Simulation summary

Q: What does DFT (PBE) give for ordered Si$_{0.5}$Sn$_{0.5}$ (Pmma) (remark: without LO-TO splitting)?
A: The top zone-centre optical mode is 385 1/cm.

Task: estimate the PBE0 result for Ca1 Mn1 Sb2 (I4/mmm) (at p = 8 GPa).
Answer: max. atomic spin moment m$_{s}$ 4.155 μ_B

Task: estimate the MEAM (force field) result for C7 Si1 (P$\bar{4}$3m) (biaxially strained by +1.6% in the (001) plane).
Answer: E$_{strained}$ − E$_{unstrained}$ 4.453 meV atom⁻¹ and ⟨σ$_{∥}$⟩ (tension positive) 7.289 GPa

Q: What does MACE-MPA-0 (machine-learned potential) give for Ag2S (Cmcm) (-1% biaxial strain in the (001) plane) (remark: doubtful: it relaxed to a cell whose proportions differ from the given one's by over 8%)?
A: The E$_{strained}$ − E$_{unstrained}$ is 1.188 meV atom⁻¹ and the ⟨σ$_{∥}$⟩ (tension positive) is -0.845 GPa.